Calculated properties

Task: estimate the transition-state theory on PBE0-D3(BJ) on r2SCAN+rVV10 geometries result for one NH3 molecule in a-SiCN:H (21 at.% H, Si46N32C26H28) (remark: not checked against measurements; the glass is a bond-switching model; for the intact gas, which may also react with the glass; uncertain by an order of magnitude or more; a real film may be far more permeable; in some cells one of the path's saddles is unconfirmed, so the barrier may be too low, or a lower path may be missing, or counted from a lower form of the glass).
Answer: 5-cell median of log₁₀ permeability at 200 °C in the dilute limit, with permeability in mol·m/(m²·s·Pa) -35.5 and 5-cell median of log₁₀ permeability at 400 °C in the dilute limit, with permeability in mol·m/(m²·s·Pa) -29.7

Task: estimate the transition-state theory on r2SCAN on r2SCAN+rVV10 geometries result for one HF molecule in C96H54 model of a-C:H at 36 at% H (remark: not checked against measurements; the glass is a bond-switching model; may hold only below about 10^2 Pa; uncertain by an order of magnitude or more; a real film may be far more permeable).
Answer: 5-cell median of log₁₀ permeability at 25 °C in the dilute limit, with permeability in mol·m/(m²·s·Pa) -29.2

Task: estimate the transition-state theory on r2SCAN+rVV10 result for one CO2 molecule in a-SiOCN containing 11 at.% H (Si40O40N18C10H14 cell) (at one cell's bottleneck, in a ring of 8 Si, 1 C, 2 N and 5 O atoms, centred 2.17 Å from the nearest atom of the undisturbed glass, closest contact C to H 2.35 Å) (remark: not checked against measurements; the glass is a bond-switching model; for the intact gas, which may also react with the glass; uncertain by an order of magnitude or more; a real film may be far more permeable).
Answer: log10(P in mol/m/s/Pa) for the given cell, dilute-gas regime, 200 °C -15.7 and log10(P in mol/m/s/Pa) for the given cell, dilute-gas regime, 400 °C -15.7

Task: estimate the transition-state theory on r2SCAN+rVV10 result for one Ne atom in a-SiBCN containing 8 at.% H (Si28B24N54C8H10 cell) (at the bottleneck window of one cell, a ring made up of 7 Si, 2 B and 9 N, centered 1.73 Å from the nearest atom of the guest-free glass, shortest contact r(Ne···H) = 1.84 Å) (remark: not checked against measurements; the glass is a bond-switching model; the top is approximate, as no saddle converged; uncertain by an order of magnitude or more; a real film may be far more permeable).
Answer: log10(P in mol/m/s/Pa) for the given cell, dilute-gas regime, 25 °C -15.4, log10(P in mol/m/s/Pa) for the given cell, dilute-gas regime, 200 °C -14.7 and log10(P in mol/m/s/Pa) for the given cell, dilute-gas regime, 400 °C -14.3